{"compound": "monoclinic C5H7N3O3", "space_group": "P21/c", "method": "r²SCAN+rVV10", "electron effective mass at 9° from [10−1] [mₑ]": 5.3, "conduction-band effective mass along the [101] axis [mₑ]": 9.8, "electron effective mass along b [mₑ]": 19}